Q: What does r²SCAN+rVV10 give for the Vac_{Te}^0 defect in Ge4TeSe3 in R3m (Te-rich regime)?
A: The E_form is 1.61 eV.

Q: What does DFT (r2SCAN) give for the Vac_{Pd}^0 defect in L12 ScPd3 (Pd-rich regime)?
A: The E_form is 1.78 eV.